Calculated properties

Calculations on the metal atom (of those within 4 Å) whose 1s level changes most at interstitial H (charge +1) in amorphous In-Zn-O with In:Zn = 1:5 with LAK ΔSCF on r2SCAN geometries (remark: not checked against measurements; a learned potential made the glass; most sites include a lasting rearrangement of the glass) yield a 1σ of the Zn 2p CLS (N = 7 sites with Zn as that atom) of 0.23 eV.
With HSE06 ΔSCF on r2SCAN geometries, we obtain for a metal with a share of the trapped electrons at an O vacancy holding one H (charge -1; with two electrons trapped on metals) in amorphous InGaZnO4 (a-InGaZnO4) (remark: not checked against measurements; a learned potential made the glass; some sites may ionize in a larger cell; some sites include a lasting rearrangement of the glass; most sites are probably less stable than at charge +1) a 1σ of the Zn 2p CLS (N = 19 sites with Zn as that atom) of 0.35 eV.